Computed values

crystal & symmetry & system & theory & result \\
\hline
MgCd2S3 & Pmn21 & (100) surface, 8.2 Å film & GGA-PBEsol & surface energy per unit area 0.5 J m⁻² \\
1T-TiS$_2$ & P$\bar{3}$m1 & point defect $\mathrm{P_{S}}$, under +1.5% of biaxial strain in the (0001) plane, 1 in 18 & PBE+D3(BJ) & density of electronic states g(E) within roughly 0.4 eV on either side of the Fermi level 0.226 states/eV per atom \\
CdHgZnTe$_3$ (cadmium mercury zinc telluride) & Imm2 & - & Stillinger-Weber (force field) & lowest ω$_{opt}$(Γ) (< 0 if imaginary) 48.44 cm⁻¹ \\
ordered Hf$_{1.5}$Ti$_{0.5}$CN & R3m & - & PET-OMAD-S (machine-learned potential) & stiffness matrix element C44 192.7 GPa; Poisson's ratio from the Hill-averaged bulk and shear moduli 0.214 \\